First-principles data

Formula  Space group  Method  Theoretical band gap [eV]
BaZnS<sub>2</sub>  No. 62  DFT-HSE06  2.9
LiCa7V4O12  P3m1  DFT-HSE06  1.6
CeThO<sub>4</sub>  No. 166  DFT-r2SCAN  2.2
Zn<sub>4</sub>GaAlAs<sub>2</sub>Se<sub>4</sub>  No. 25  G0W0 with spin-orbit coupling  2.3